DFT results

| formula | symmetry | functional | ⟨q_Bader⟩(Ag) [e] | ⟨q_Bader⟩(Y) [e] | ⟨q_Bader⟩(F) [e] |
|---|---|---|---|---|---|
| Ag3YF7 | Cm | DFT-r2SCAN | 0.98 | 2.39 | -0.76 |